1. IrCp(CO)2/H<sub>2</sub> thermal ALD process for Ir on Ir(111), doses: 10 Pa for 2 s then 100 Pa for 10 s, with 5 s purges: a mean-field microkinetic model on optB88-vdW//rev-vdW-DF2 (worse than guessing on published processes) (remark: this model missed its lab check; the precursor already loosens a ligand as it lands; the model has no sink for the precursor's carbon, so any that stays limits growth; no growth of Ir; that may be false, as this functional puts deposition too far uphill) net growth per cycle (GPC) of Ir at 100 °C 0.00 atoms/nm²